Simulation summary

We ran HISS on interstitial Cd in diamond cubic Si (space group Fd-3m) (net spin 1 μB at charge +1 and 0 μB at charge 0, in a metastable form at charge +1) (remark: one charge is never the lowest (negative U); one vibration describes it poorly; such values missed their lab check) and found that its mean number of phonons emitted (Huang–Rhys factor) on relaxing in charge state +1 from the charge 0 geometry is 27, its 1D effective phonon energy ħΩ, charge +1, +1/0 CCD is 10 meV, its mean number of phonons emitted (Huang–Rhys factor) on relaxing in charge state 0 from the charge +1 geometry is 55, its 1D effective phonon energy ħΩ, charge 0, +1/0 CCD is 12 meV and its full width at half maximum of the emission band at 0 K for electron capture at charge +1 is 0.08 eV.
We ran DD-r²SCAN on a vacancy of Al in α-Al2O3 (space group R-3c) (net spin 2 μB at charge +1 and 3 μB at charge 0, in a metastable form at charge 0) (remark: one vibration describes it poorly; such values missed their lab check) and found that its mean number of phonons emitted (Huang–Rhys factor) on relaxing in charge state +1 from the charge 0 geometry is 12, its 1D effective phonon energy ħΩ, charge +1, +1/0 CCD is 110 meV, its mean number of phonons emitted (Huang–Rhys factor) on relaxing in charge state 0 from the charge +1 geometry is 110, its 1D effective phonon energy ħΩ, charge 0, +1/0 CCD is 47 meV and its full width at half maximum of the emission band at 0 K for electron capture at charge +1 is 1.36 eV.
When Li_i in quartz (SiO2) (space group P3_221) (N↑ − N↓ equivalent to 1 μB at q = 0 and 0 μB at q = -1) is calculated with DD-r²SCAN (remark: one charge is never the lowest (negative U); one vibration describes it poorly; such values missed their lab check), the mean number of phonons emitted (Huang–Rhys factor) on relaxing in charge state 0 from the charge -1 geometry is 35, the 1D effective phonon energy ħΩ, charge 0, 0/-1 CCD is 60 meV, the mean number of phonons emitted (Huang–Rhys factor) on relaxing in charge state -1 from the charge 0 geometry is 67, the 1D effective phonon energy ħΩ, charge -1, 0/-1 CCD is 39 meV and the full width at half maximum of the emission band at 0 K for hole capture at charge -1 is 0.59 eV.
We ran HISS on N_i in monoclinic HfO2 (space group P2_1/c) (N↑ − N↓ equivalent to 0 μB at q = -1 and 1 μB at q = -2) (remark: a lower electronic state was found; one charge is never the lowest (negative U); one vibration describes it poorly; such values missed their lab check) and found that its mean number of phonons emitted (Huang–Rhys factor) on relaxing in charge state -1 from the charge -2 geometry is 96, its 1D effective phonon energy ħΩ, charge -1, -1/-2 CCD is 33 meV and its 1D effective phonon energy ħΩ, charge -2, -1/-2 CCD is 32 meV.
We ran HISS on Ni_i in cubic GaAs (overall spin moment 1 μB when the defect charge is +1, 0 μB when it is 0, metastable arrangement when it is 0) (remark: one vibration describes it poorly; such values missed their lab check) and found that its mean number of phonons emitted (Huang–Rhys factor) on relaxing in charge state +1 from the charge 0 geometry is 21, its 1D effective phonon energy ħΩ, charge +1, +1/0 CCD is 12 meV, its mean number of phonons emitted (Huang–Rhys factor) on relaxing in charge state 0 from the charge +1 geometry is 69 and its 1D effective phonon energy ħΩ, charge 0, +1/0 CCD is 10 meV.
When Ru_Zr in baddeleyite (ZrO2) (N↑ − N↓ equivalent to 0 μB at q = -2 and 1 μB at q = -3) is calculated with DFT-HSE06 (remark: a lower electronic state was found; one charge is never the lowest (negative U); one vibration describes it poorly; from an extrapolated curve; such values missed their lab check), the mean number of phonons emitted (Huang–Rhys factor) on relaxing in charge state -3 from the charge -2 geometry is 80.
We ran HISS on F_N in wurtzite GaN (space group P6_3mc) (N↑ − N↓ equivalent to 0 μB at q = +2 and 1 μB at q = +1) (remark: one charge is never the lowest (negative U); one vibration describes it poorly; from an extrapolated curve; such values missed their lab check) and found that its mean number of phonons emitted (Huang–Rhys factor) on relaxing in charge state +1 from the charge +2 geometry is 35.
When Sn_Al in w-AlN (N↑ − N↓ equivalent to 1 μB at q = 0 and 0 μB at q = -1) is calculated with HISS (remark: one charge is never the lowest (negative U); one vibration describes it poorly; such values missed their lab check), the mean number of phonons emitted (Huang–Rhys factor) on relaxing in charge state 0 from the charge -1 geometry is 34, the 1D effective phonon energy ħΩ, charge 0, 0/-1 CCD is 37 meV, the mean number of phonons emitted (Huang–Rhys factor) on relaxing in charge state -1 from the charge 0 geometry is 28, the 1D effective phonon energy ħΩ, charge -1, 0/-1 CCD is 52 meV and the full width at half maximum of the emission band at 0 K for hole capture at charge -1 is 0.52 eV.
When Ge_N in β-Si3N4 (N sublattice position coordinated by 3 Si atoms, mean separation 1.74 Å, total spin magnetization 1 μB (charge state 0), 0 μB (charge state -1), metastable state of the 0 defect) is calculated with DFT-r2SCAN (remark: one charge is never the lowest (negative U); it has rearranged away from the named sites; one vibration describes it poorly; such values missed their lab check), the mean number of phonons emitted (Huang–Rhys factor) on relaxing in charge state 0 from the charge -1 geometry is 51, the 1D effective phonon energy ħΩ, charge 0, 0/-1 CCD is 15 meV, the mean number of phonons emitted (Huang–Rhys factor) on relaxing in charge state -1 from the charge 0 geometry is 67, the 1D effective phonon energy ħΩ, charge -1, 0/-1 CCD is 18 meV, the full width at half maximum of the emission band at 0 K for electron capture at charge 0 is 0.47 eV and the full width at half maximum of the emission band at 0 K for hole capture at charge -1 is 0.39 eV.
We ran DD-r²SCAN on S_O in c-In2O3 (N↑ − N↓ equivalent to 0 μB at q = +6 and 1 μB at q = +5) (remark: it has rearranged away from the named sites; the same atoms are lower as another defect; a lower electronic state was found; one charge is never the lowest (negative U); an unsure charge correction; one vibration describes it poorly; such values missed their lab check) and found that its mean number of phonons emitted (Huang–Rhys factor) on relaxing in charge state +6 from the charge +5 geometry is 48, its 1D effective phonon energy ħΩ, charge +6, +6/+5 CCD is 72 meV and its 1D effective phonon energy ħΩ, charge +5, +6/+5 CCD is 30 meV.
We ran DD-r²SCAN on P_O in InGaZnO4 (space group P2/m) (cation-ordered cell, O site with 3 In + 1 Zn neighbours and average bond length 2.12 Å, M = 1 μB at charge +4, M = 0 μB at charge +3) (remark: it has rearranged away from the named sites; one charge is never the lowest (negative U); an unsure charge correction; one vibration describes it poorly; such values missed their lab check) and found that its mean number of phonons emitted (Huang–Rhys factor) on relaxing in charge state +4 from the charge +3 geometry is 58, its 1D effective phonon energy ħΩ, charge +4, +4/+3 CCD is 20 meV, its mean number of phonons emitted (Huang–Rhys factor) on relaxing in charge state +3 from the charge +4 geometry is 45, its 1D effective phonon energy ħΩ, charge +3, +4/+3 CCD is 20 meV, its full width at half maximum of the emission band at 0 K for electron capture at charge +4 is 0.33 eV and its full width at half maximum of the emission band at 0 K for hole capture at charge +3 is 0.41 eV.
We ran DFT-r2SCAN on Te on O's site in β-Ga2O3 (space group C2/m) (on the O site with 3 Ga neighbours at a mean 1.91 Å, net spin 0 μB at charge +4 and 1 μB at charge +3) (remark: the same atoms are lower as another defect; a lower electronic state was found; one charge is never the lowest (negative U); one vibration describes it poorly; such values missed their lab check) and found that its mean number of phonons emitted (Huang–Rhys factor) on relaxing in charge state +4 from the charge +3 geometry is 33, its 1D effective phonon energy ħΩ, charge +4, +4/+3 CCD is 44 meV and its 1D effective phonon energy ħΩ, charge +3, +4/+3 CCD is 34 meV.
We ran DFT-HSE06 on Si_i in zinc-blende SiGe (ordered compound, not a random alloy, M_tot(q = +2) = 0 μB, M_tot(q = +1) = 1 μB) (remark: it has rearranged away from the named sites; one charge is never the lowest (negative U); one vibration describes it poorly; such values missed their lab check) and found that its mean number of phonons emitted (Huang–Rhys factor) on relaxing in charge state +2 from the charge +1 geometry is 44, its 1D effective phonon energy ħΩ, charge +2, +2/+1 CCD is 22 meV, its mean number of phonons emitted (Huang–Rhys factor) on relaxing in charge state +1 from the charge +2 geometry is 2.0 and its 1D effective phonon energy ħΩ, charge +1, +2/+1 CCD is 11 meV.
We ran DFT-HSE06 on Sn on Si's site in Si2N2O (space group Cmc21) (net spin 1 μB at charge -1 and 0 μB at charge -2) (remark: one charge is never the lowest (negative U); one vibration describes it poorly; such values missed their lab check) and found that its mean number of phonons emitted (Huang–Rhys factor) on relaxing in charge state -1 from the charge -2 geometry is 65, its 1D effective phonon energy ħΩ, charge -1, -1/-2 CCD is 29 meV, its mean number of phonons emitted (Huang–Rhys factor) on relaxing in charge state -2 from the charge -1 geometry is 37, its 1D effective phonon energy ħΩ, charge -2, -1/-2 CCD is 48 meV and its full width at half maximum of the emission band at 0 K for hole capture at charge -2 is 0.56 eV.
We ran HISS on V_O in hafnon (HfSiO4) (N↑ − N↓ equivalent to 0 μB at q = +2 and 1 μB at q = +1) (remark: one charge is never the lowest (negative U); one vibration describes it poorly; such values missed their lab check) and found that its mean number of phonons emitted (Huang–Rhys factor) on relaxing in charge state +2 from the charge +1 geometry is 40, its 1D effective phonon energy ħΩ, charge +2, +2/+1 CCD is 70 meV, its mean number of phonons emitted (Huang–Rhys factor) on relaxing in charge state +1 from the charge +2 geometry is 46, its 1D effective phonon energy ħΩ, charge +1, +2/+1 CCD is 44 meV, its full width at half maximum of the emission band at 0 K for electron capture at charge +2 is 0.41 eV and its full width at half maximum of the emission band at 0 K for hole capture at charge +1 is 0.59 eV.
We ran DFT-HSE06 on the V_C-V_C complex in 4H-SiC (at the h site of C and the k site of C, spin moment 1 μB in charge state +3 and 0 μB in charge state +2) (remark: the pair isn't bound at some charges; one vibration describes it poorly; such values missed their lab check) and found that its mean number of phonons emitted (Huang–Rhys factor) on relaxing in charge state +3 from the charge +2 geometry is 24, its 1D effective phonon energy ħΩ, charge +3, +3/+2 CCD is 23 meV, its mean number of phonons emitted (Huang–Rhys factor) on relaxing in charge state +2 from the charge +3 geometry is 13 and its 1D effective phonon energy ħΩ, charge +2, +3/+2 CCD is 42 meV.